## wurtzite AlN (space group P63mc), Be on Al's site next to Zn on Al's site, in its lowest form at each charge
r2SCAN results
remark: the spin is unsure; not checked against measurements
defect relaxation volume for q = 0: 1.1 Å^3
strain derivative of the formation energy in charge state 0 under tensile biaxial strain in the (001) plane: -57 meV/%
dE_f/dε for uniaxial stress ∥ [100] (ε > 0 in tension, q = 0, min. over orientations): -21 meV/%
strain derivative of the defect formation energy for uniaxial stress along [100] (tensile strain positive), charge state 0, maximum over defect orientations: -19 meV/%

## diamond-cubic germanium, defect pair of a substitutional indium dopant and a substitutional nitrogen dopant (In_Ge–N_Ge), approximately trigonal (C_3v) centre, charge q = -1, spin state S = 1/2, lattice constants from experiment
PBEsol on HSE06 geometries results
remark: the cell is far too small for this state; sensitive to the k-mesh
sum of Ge atomic spin populations: 0.94 electrons
sum of In atomic spin populations: 0.02 electrons
sum of N atomic spin populations: 0.05 electrons

## amorphous SiO2 with 4.1 OH groups/nm², C atom (bonded to 3 H and C; one of 4 alike) of intact adsorbed Hf(OEt)4, coverage 0.34 × 10¹⁴ cm⁻²
HSE06 ΔSCF on r2SCAN+rVV10 geometries results
remark: not checked against measurements; one small patch, and a learned potential made the glass; the surface is metastable, as it has a lower form; at best metastable, as a reacted form is lower
core-level C 1s binding-energy shift (relative to C bonded to 3 H and C in gaseous Hf(OEt)4): -0.37 eV

## Si (elemental silicon) (space group Fd-3m, cubic), Mg_Si at the 60° perfect dislocation, Burgers vector 1/2⟨110⟩, line along ⟨110⟩, glide plane (111), core structure: glide set, with a 5/7 ring and its core atoms paired along the line, one defect per 15.4 Å of line
HSE06 on r2SCAN geometries results
remark: the same calculation in r2SCAN missed its lab check
binding energy to the dislocation (positive = attractive) for a mid-gap Fermi level, charge state 0 at the core and -1 in the bulk: 1.88 eV
binding energy to the dislocation in charge state 0 (positive = attractive): 2.01 eV
binding energy to the dislocation in charge state -1 (positive = attractive): 1.65 eV

## reaction SiH3N(CH3)2* → N(CH3)2* + SiH3* on Si-terminated MnP-type RhSi(011) (axes b < a < c) precovered with 3.8 N(CH3)2 per nm², A = 1.58 nm²
rev-vdW-DF2 results
remark: this method missed its lab check on clean surfaces' barriers; the layer rearranges into a higher form than its reference, and a lower one may exist; any barrier to entering the layer is left out; only an estimate, as no saddle converged
TS energy vs. gas-phase reactant: -0.08 eV

## polar orthorhombic hafnium dioxide (space group Pca21, orthorhombic), defect pair of aluminum substituting for hafnium and fluorine substituting for oxygen (Al_Hf–F_O), charge -1, spin 1/2, on the O site with 3 Hf at a mean 2.10 Å, about C1 symmetry, nucleus: Hf with 7 O at 2.05 to 2.23 Å, 3.42 Å from the atom with the most spin
r2SCAN on HSE06 geometries results
remark: this charge is never the stable one; the electron may be partly the host's own
spin-up minus spin-down electron count in the atom's Voronoi cell: 0.022 electrons

## gas-phase dissociative attachment (e + Cr(CO)4(NH3) → CO + Cr(CO)3(NH3)⁻)
ωB97M-V//ωB97X-D3(BJ) results
remark: not checked against measurements; the double hybrid and the other functionals disagree
0 K thermochemical limit for the reaction: 0.93 eV

## zincite (zinc(II) oxide), defect pair of aluminum substituting for zinc and copper substituting for zinc (Al_Zn–Cu_Zn), ground-state configuration in each charge state
HSEsol results
remark: not checked against measurements
minimum principal component of the elastic dipole tensor for q = 0 (positive = expansive): -3.0 eV
intermediate principal elastic dipole component, charge 0 (sign convention: positive = expansive): -1.9 eV
elastic dipole tensor, max. principal value (q = 0, > 0 for expansion): -1.0 eV